We ran r2SCAN+rVV10 on germanium ditelluride(130) (space group Ibam) and found that its E_surf is 0.18 J m-2.

When Ga3ZnLa2(102) (space group Fmmm) is calculated with r2SCAN, the E_surf is 0.99 J m-2.

We ran r2SCAN on strontium lutetium oxide(302) (space group Pnma) and found that its E_surf is 1.33 J m-2.

When AlFe3Sc2(11-20) (space group P6_3/mmc) is calculated with r2SCAN, the E_surf is 1.95 J m-2.

We ran r2SCAN on zinc-blende gallium monoarsenide(100) (space group F-43m) and found that its E_surf is 0.97 J m-2. Experimentally, GaAs (F-43m) has a surface energy of 0.76 J/m² (single crystal, (110) face, double cantilever beam).

We ran r2SCAN on PdSc2(331) (space group Fd-3m) and found that its E_surf is 1.53 J m-2.

We ran r2SCAN on Zn3PtLi(221) (space group P2_13) and found that its E_surf is 1.06 J m-2.

We ran r2SCAN on AlPSe2S2(20-1) (space group C2) and found that its E_surf is 0.03 J m-2.

We ran r2SCAN on WZrO4(-111) (space group P-1) and found that its E_surf is 1.37 J m-2.

When the (211) surface of LiZnN (space group F-43m) is calculated with r2SCAN, the E_surf is 1.41 J m-2.

We ran r2SCAN+rVV10 on the (10-13) surface of CaCuSb (space group P63/mmc) and found that its E_surf is 0.97 J m-2.

We ran r2SCAN on WHfN2(001) (space group P4/mmm) (remark: perhaps lowered by a distortion) and found that its E_surf is 1.30 J m-2.

When Zn2Ti3(110) (space group I4/mmm) is calculated with r2SCAN, the E_surf is 1.83 J m-2.

When GaY3O6(110) (space group Cmc2_1) is calculated with r2SCAN, the E_surf is 1.12 J m-2.

We ran r2SCAN+rVV10 on Bi2O6S(31-1) (space group C2/c) and found that its E_surf is 0.66 J m-2.

When AuScGe(0001) (space group P6_3mc) is calculated with LDA, the E_surf is 1.48 J m-2.

We ran r2SCAN on Cr4GaCuSe8(100) (space group F-43m) and found that its E_surf is 0.54 J m-2.

When the (110) surface of Zr3WN6 (space group Cmc21) is calculated with r2SCAN, the E_surf is 0.96 J m-2.

We ran r2SCAN on the (10-10) surface of V3C (space group P6322) and found that its E_surf is 2.98 J m-2.

We ran r2SCAN on the (10-11) surface of IrB3 (space group P63/mmc) and found that its E_surf is 1.88 J m-2.

We ran r2SCAN+rVV10 on Pb2TeSe(10-11) (space group R-3m) and found that its E_surf is 0.47 J m-2.

When the (101) surface of Fe5Ga3Ge2 (space group P4/mmm) is calculated with r2SCAN (remark: perhaps lowered by a distortion), the E_surf is 0.98 J m-2.

When titanium diantimonide(312) (space group I4/mcm) is calculated with r2SCAN, the E_surf is 0.91 J m-2.

When the (031) surface of Co3C (space group Pnma) is calculated with r2SCAN, the E_surf is 1.98 J m-2.